Cd3AuCa [I4mm] / vdW-DF3-opt2 / mean density of states in a window of roughly ±0.2 eV centred on E_F 0.469 states/eV per atom